First-principles data

We ran HSE06 ΔSCF on r²SCAN+rVV10 geometries on a surface Hf atom (bonded to 6 O, and to Cl of the adsorbate; 3.1 Å below the adsorbate-free surface's top heavy atom) beside intact adsorbed GeCl4 on amorphous HfO2 with 6.7 OH per nm² (coverage 0.84 per nm²) (remark: its lab check passed, but had no case like this; one small patch, and a learned potential made the glass; its calibration, in a metal, may not carry over; at best metastable, as a reacted form is lower; less sure for a transition metal in a compound) and found that its core-level Hf 4f7/2 binding energy (from the vacuum level of the adsorbate-free surface, calibrated to one measured line) is 21.09 eV.